- H-covered Si(001)-2×1, with one Ge atom just under the site, reaction H(g) + H* → H2(g) (abstraction by a radical) at a surface Si atom, 2.36 nm² cell: r2SCAN+rVV10 (remark: this method missed its lab check on barriers; no saddle was found) activation barrier (from the start of the path) 0.00 eV
- the aqueous reaction HF + Si(OH)3(OGe(OH)3) → SiF(OH)3 + Ge(OH)4, undissociated molecules at 1 mol/L in pure water, no explicit solvent: r2SCAN-D4/SMD//B3LYP-D4 (remark: checked against only a few measurements; the continuum hydrates HF too weakly) Gibbs energy of reaction at 25 °C -41.7 kJ/mol
- methylated amorphous SiO₂ with 2.8 × 10¹⁴ Si-CH₃/cm² and 1.4 × 10¹⁴ OH/cm² (SiOCH model), inhibitor layer of phenylphosphonic acid (bound by PhPO3H2 + OH* → PC6H6O3* + H2O), 1.45 nm² surface unit cell: ωB97M-V//r2SCAN+rVV10 (remark: r2SCAN+rVV10 missed its lab check on layers' densities and losses; another form might fill its gaps; one patch of a glass that a learned potential made; the slab may have a lower form; this layer may not form) reaction energy per added molecule (from 0 to 0.7 per nm²) -0.70 eV, reaction energy per added molecule (from 0.7 to 1.4 per nm²) 0.39 eV
- amorphous Si₄₀O₇₀ (SiOₓ, x = 1.75), reaction Si-O + HF → Si-F + H-O of one molecule with one Si-O bond, at a typical Si–O–Si linkage of 125°, breaking bond 1.62 Å, target Si bonded to 4 O, leaving O to 2 Si: PBE0-D3(BJ) on r2SCAN+rVV10 geometries (remark: the glass is a bond-switching model; the attacked bond doesn't fully break) computed gap of the cell at Γ (at the transition state) 6.75 eV, computed gap of the cell at Γ (in the product) 6.66 eV
- [In(H₃SiO₄)(H₂O)₅]2+ in water, octahedral, singlet, ligand bound by 1 O, protonated at O ×3; ligand, in any protonation state: silicate: ωB97M-V/SMD//B3LYP-D4 with no outer waters HOMO energy -11.483 eV, LUMO energy (may be a diffuse state) -0.069 eV, continuum solvation energy -957.1 kJ/mol, dipole moment (about the center of mass) 15.84 D
- α-Al2O3 (space group R-3c), Ru on Al's site, net spin 0 μB at charge -1 and 1 μB at charge -2: DD-r2SCAN (remark: one charge is never the lowest (negative U); such values missed their lab check) vertical photoionization energy (electron release from charge -2) 3.09 eV, vertical emission energy if radiative (hole capture at charge -2) 7.06 eV
- RuAl (space group Pm-3m, #221), isolated 0.63 nm thick (110) slab, 3 layers of atoms, upper face decorated with ordered oxygen adatoms at an areal density of 7.9 nm⁻²: r²SCAN (remark: magnetic here, unlike the bulk, perhaps spuriously) relaxed interlayer spacing (layers 1 and 2 from the top) 2.162 Å, relaxed interlayer spacing (layers 2 and 3 from the top) 2.086 Å
- aqueous equilibrium [Sc(H2O)7]³⁺ + F⁻ ⇌ [ScF(H2O)5]²⁺ + 2 H2O: ωB97M-V/SMD//B3LYP-D4 with no outer waters (remark: this method missed its lab check; the method's mean absolute error on like measurements is 8.1 log units) log10 of the binding constant at 25 °C 25.5, standard Gibbs energy of reaction at 25 °C -145.5 kJ/mol
- free-standing (100) slab of polar orthorhombic (Pca21) HfO₂ with 6 cation layers, pristine surfaces, 1×2 in-plane supercell, bulk polarization along c: r2SCAN+rVV10 (remark: not checked against measurements) surface stress along the cell's 5.01 Å edge (positive if tensile) 1.31 N/m, surface stress perpendicular to the cell's 5.01 Å edge (positive if tensile) 1.12 N/m, magnitude of the shear surface stress along the cell's 5.01 Å edge 5.84 N/m
- O-deficient site (V_O) with added N close to the a-Al₂O₃/a-InGaZn₄O₇ interface, in the amorphous InGaZn₄O₇, 0.2 Å away from interface 2: r²SCAN (remark: one site in one model; one charge is only metastable; the glass itself may hold the carrier; the same calculation in HSE06 missed its lab check) transition level above valence band of amorphous InGaZn4O7 (+2/+1) 1.61 eV, transition level above valence band of amorphous InGaZn4O7 (+1/0) -0.10 eV
- hydrogen-passivated silicon (001) 2×1 surface having SB steps without rebonded edge atoms, reaction SiH2(g) + H* → SiH3* (insertion in a surface bond) at a surface Si atom at a step's edge, surface cell area 4.73 nm²: HSE06-D3(BJ)//r2SCAN+rVV10 (remark: not checked against measurements; a structure isn't fully relaxed) adsorption energy before reaction (negative if bound) -1.26 eV, reaction energy (from the separated reactants to the product) -2.91 eV
- GaP, Hᵢ, charge 0, spin 1/2, about C3v symmetry, nucleus: Ga with 4 P at 2.37 to 2.63 Å, with the most spin: DD-PBE0 on HSE06 geometries (remark: this charge is never the stable one) net spin on the atom (in its Voronoi cell) 0.254 electrons